Simulation summary

1. oxygen vacancy with incorporated nitrogen near the interface between amorphous HfO2 and the amorphous InGaZn4O7 beneath it, within non-crystalline InGaZn4O7, 0.9 Å from interface no. 2: HISS (remark: one site in one model; a metastable level in HSE06; the glass itself may hold the carrier; includes a wider rearrangement of the stack; the same calculation in HSE06 missed its lab check) (+4/+3) charge transition level above the a-InGaZn4O7 VBM 3.13 eV, (+2/+1) charge transition level above the a-InGaZn4O7 VBM 2.94 eV, (+1/0) charge transition level above the a-InGaZn4O7 VBM 2.80 eV